DFT results

[GGA-PBEsol] AuIrMo (P21/m): bulk elastic modulus = 283 GPa
[GGA-PBEsol] chalcopyrite AgAlTe2: bulk elastic modulus = 50 GPa
[r²SCAN+D3(BJ)] GeGaBiSe (P3m1), on the lattice of GeGaSbSe: bulk elastic modulus = 34 GPa
[GGA-PBEsol] FeMn2S4 (C2/m): bulk elastic modulus = 139 GPa
[r2SCAN meta-GGA] MnRu4Sn3 (I4/mmm): bulk elastic modulus = 195 GPa
[PET-OMat-S (machine-learned potential)] Cr5V3 (Im-3m): bulk elastic modulus = 213 GPa
[HSE06 hybrid DFT] GaIn6Sr2 (P-3m1): bulk elastic modulus = 39 GPa
[PET-OMat-S (machine-learned potential)] CuNV3 (Pm-3m): bulk elastic modulus = 211 GPa
[HSE06+D3(BJ)] C6H14N2Te10 (P-1): bulk elastic modulus = 16 GPa
[rVV10] HfS8SnV2 (P2/m), on the lattice of TiV2SnS8: bulk elastic modulus = 51 GPa
[PET-OMAD-S (machine-learned potential)] GeHgS (Pmn21): bulk elastic modulus = 23 GPa
[GGA-PBEsol] IrMoTaTi (F-43m): bulk elastic modulus = 253 GPa